Simulation summary

Q: What does AM05 give for SrAl₂ZrO₆ in P4/mmm?
A: The direction-averaged hole mass mh (harmonic mean) is 0.783 m_e.